First-principles data

Task: estimate the r²SCAN result for CuAuSn in R3̄m, No. 166.
Answer: density of states within about 0.2 eV of the Fermi energy 0.339 states/eV per atom, free-carrier plasma energy averaged over all directions 7.212 eV, intraband plasma frequency ω_p (E ∥ ab) 7.638 eV, unscreened plasma frequency along c 6.274 eV, ρ × λ (directional average) 10.30 10⁻¹⁶ Ω m² and (ρλ)_ab 9.505 10⁻¹⁶ Ω m²

Task: estimate the PET-OMat-S (machine-learned potential) result for ScCu₄Zn in F4̄3m, No. 216.
Answer: cell volume per atom 13.8 Å^3/atom

Q: What does HSE12s give for 3R-NbSe₂ (-0.5% uniaxial deformation along [112̄0])?
A: The calculated band gap E_g is 0.00 eV.
In experiments on unstrained NbSe2 (trigonal prismatic polymorph), the band gap is 0 eV (a metal, no gap).

Q: What does GGA-PBEsol give for SrLi₂SiTe₄ in I222, No. 23?
A: The enthalpy of formation is -0.84 eV per atom.

Q: What does HSE give for Fe₃N₂ in I4/mmm, No. 139 (+0.75% uniaxial deformation along [100]) (remark: not the ground state)?
A: The density of states within about 0.4 eV of the Fermi energy is 0.326 states/eV per atom, the largest atomic spin magnetic moment is 3.767 μB, the elastic strain energy is 0.528 meV per atom and the axial stress under uniaxial loading (tensile positive) is 2.019 GPa.

Q: What does GGA-PBEsol give for CaAlYZn in P4mm, No. 99?
A: The cell volume per atom is 23.2 Å^3/atom.

Task: estimate the TASK result for Li₆S₂Se in I4/mmm, No. 139 ((001) plane strained biaxially by -1.5%).
Answer: calculated band gap E_g 4.70 eV

Task: estimate the r²SCAN result for ScGaAlN₃ in Imm2, No. 44 ((001) plane strained biaxially by -3%).
Answer: elastic strain energy 31.77 meV per atom and average of the two in-plane principal stresses (tension taken as positive) -17.82 GPa